Simulation summary

r²SCAN gives Ca₂Mg₂Al₁₅ (R-3m) a magnetization M of 0.0 μB per atom.
r2SCAN+rVV10 gives Zr5Ga2C3 (R-3m) a magnetization M of 0.0 μB per atom.
r2SCAN+rVV10 predicts that Ca₂Cu₃O₅ (Cmmm) has a magnetization M of 0.0 μB per atom.
r2SCAN+U predicts that Nb₄VO₁₂ (P1) (remark: the magnetic order is undecided) has a magnetization M of 0.1 μB per atom.
r2SCAN+rVV10 predicts that GeCN3H6I3 (P21/c) has a magnetization M of 0.0 μB per atom.
r2SCAN+rVV10 gives GdTeI (Pmmn) a magnetization M of 0.0 μB per atom.
r²SCAN predicts that Ba₂Ge (Pnma) has a magnetization M of 0.0 μB per atom.
r²SCAN predicts that LaNi₂GeSb (P4/nmm) has a magnetization M of 0.0 μB per atom.
r²SCAN predicts that MgZrIn (Amm2) has a magnetization M of 0.0 μB per atom.
r2SCAN+U predicts that Mo₃₁SbO₄₈ (R3) has a magnetization M of 0.0 μB per atom.
optB86b-vdW predicts that La₄As₂Br₃ (P-3m1) has a magnetization M of 0.0 μB per atom.
GGA-PBEsol gives NbNiAs (Pnma) a magnetization M of 0.0 μB per atom.
HSE predicts that Ca₆SnO₈ (Fm-3m) has a magnetization M of 0.0 μB per atom.
r2SCAN+rVV10 gives CaGeN2 (I-42d) a magnetization M of 0.0 μB per atom.
r2SCAN+U predicts that Gd2WO6 (P212121) (remark: the magnetic order is undecided) has a magnetization M of 0.0 μB per atom.
r²SCAN gives Sc₃AuN (Imma) a magnetization M of 0.0 μB per atom.
GGA-PBEsol predicts that Li₈Au (I4/mmm) has a magnetization M of 0.0 μB per atom.
r2SCANh gives ordered Ga₀.₇₅Al₀.₂₅P (P-43m) a magnetization M of 0.0 μB per atom.
r2SCANh gives Zn₃Te₂Se (Cc) a magnetization M of 0.0 μB per atom.
r2SCAN+U+rVV10 predicts that NiNb₂O₆ (nickel niobate) (C2/c) (remark: the magnetic order is undecided) has a magnetization M of 0.2 μB per atom.
r2SCAN+rVV10 gives LiCaAs (Pnma) a magnetization M of 0.0 μB per atom.
r²SCAN gives NbCoB₃ (Cmcm) a magnetization M of 0.0 μB per atom.
revTPSS gives YSi3 (I4/mmm) a magnetization M of 0.0 μB per atom.
r²SCAN predicts that La₁₂Ni₂₃Rh₃₆Be (P-6m2) has a magnetization M of 0.0 μB per atom.
HSE predicts that Al₂BiP (I-42d) has a magnetization M of 0.0 μB per atom.
r²SCAN gives Zr₃C₂H (P-3m1) (remark: the magnetic order is undecided) a magnetization M of 0.1 μB per atom.
r²SCAN predicts that CaRuSi2 (P21/m) has a magnetization M of 0.0 μB per atom.
r²SCAN gives SrNbO₃ (Pnma) a magnetization M of 0.0 μB per atom.
HSE predicts that CuCd2InS4 (I-42m) has a magnetization M of 0.0 μB per atom.
GGA-PBEsol gives Sc₂Zr₃N₄ (P-3m1) (remark: the magnetic order is undecided) a magnetization M of 0.0 μB per atom.
r2SCAN+rVV10 gives pyroxene-type BiGaO₃ a magnetization M of 0.0 μB per atom.
r2SCANh gives spinel Y2CdS4 (Fd-3m) a magnetization M of 0.0 μB per atom.